DFT results

trigonal Ge18SnC5 (P31m) by PBE+D3 (remark: doubtful: it includes the strain energy of another functional's geometry) => mixing energy relative to Ge3Sn and Ge3C in the P3m1 structure 26.18 meV atom⁻¹